Compound; Symmetry; Method; Specific isochoric heat capacity cv at T = 298 K [J/(g K)]
La4O4Se3; Amm2; r2SCAN; 0.287
Nb2RaO6; P2_1/c; r2SCAN; 0.342